Compound  Case  Method  Remark  ΔE‡ from the separately adsorbed reactants [eV]
the reaction Ru(acac)2(CO)2* + O* → Ru(CH3C(O)CHC(CH2)O)(acac)(CO)2* + OH* on Ru(10-15) precovered with 5.9 O per nm²  1.69 nm² cell, acac: acetylacetonate  rev-vdW-DF2  this method missed its lab check on clean surfaces' barriers; the layer rearranges into a higher form than its reference, and a lower one may exist; the search may have missed a lower arrangement of the layer  1.54
reaction Rh(MeCp)(chd)* + O* → Rh(chd)* + cyclo[C(CH3)(O)CHCHCHCH]* on Rh(111) precovered with 7.6 O per nm²  1.57 nm² cell, chd: 1,3-cyclohexadiene  rev-vdW-DF2  this method missed its lab check on clean surfaces' barriers; includes a transfer of charge that depends on the cell, and is probably overstated; the layer has a lower arrangement that the search missed; the barrier may be too high, as the path starts above the reactants' lowest state; the layer rearranges into a higher form than its reference, and a lower one may exist; the search may have missed a lower arrangement of the layer; the path may rise further; only an estimate, as no saddle converged  1.88